First-principles data

Q: What does HSE06 hybrid DFT give for Zr4AsN2S (space group P-6m2) (remark: doubtful: it includes the strain energy of another functional's geometry)?
A: The enthalpy of formation is -1.63 eV/atom.

Q: What does PET-MAD-S 1.6 (machine-learned potential) give for TiRh4 (space group I4/m)?
A: The enthalpy of formation is -0.44 eV/atom.

Task: estimate the AM05 result for HfCoGe2Si2 (space group R3m).
Answer: enthalpy of formation -0.39 eV/atom

Q: What does r2SCAN meta-GGA give for Au2AsPS8 (space group C2)?
A: The enthalpy of formation is -0.09 eV/atom.

Task: estimate the PET-MAD-S 1.6 (machine-learned potential) result for Mo4ZnSiC2 (space group P-6m2).
Answer: enthalpy of formation -0.07 eV/atom

Q: What does DFT-LDA give for TaWIr6 (space group P4/mmm)?
A: The enthalpy of formation is -0.52 eV/atom.

Q: What does MACE-MPA-0 (machine-learned potential) give for Ti2ZnAl (space group I4/mmm)?
A: The enthalpy of formation is -0.32 eV/atom.

Q: What does PET-OMAD-S (machine-learned potential) give for PbSi9 (space group Imm2)?
A: The enthalpy of formation is 0.12 eV/atom.

Q: What does RPA@r2SCAN give for SbB3As4 (space group P-4m2) (remark: doubtful: it includes the strain energy of another functional's geometry)?
A: The enthalpy of formation is 0.10 eV/atom.

Task: estimate the BEEF-vdW result for Lu2SiS (space group R-3m).
Answer: enthalpy of formation -1.29 eV/atom

Task: estimate the r2SCAN meta-GGA result for ordered InP0.75Sb0.25 (space group I-42m).
Answer: enthalpy of formation -0.31 eV/atom

Task: estimate the DFT-LDA result for Sr3Bi2Se4Te2 (space group R-3m) (remark: doubtful: it includes the strain energy of another functional's geometry).
Answer: enthalpy of formation -1.25 eV/atom

Q: What does r2SCAN meta-GGA give for Ca6SnPbNF (space group F-43m)?
A: The enthalpy of formation is -1.43 eV/atom.

Task: estimate the MACE-MPA-0 (machine-learned potential) result for TaPd6Al (space group P4/mmm).
Answer: enthalpy of formation -0.59 eV/atom

Q: What does DFT-LDA give for NiRh3Al8 (space group Pm-3m)?
A: The enthalpy of formation is -0.62 eV/atom.

Q: What does r2SCAN meta-GGA give for MgTiPtZn (space group F-43m)?
A: The enthalpy of formation is -0.63 eV/atom.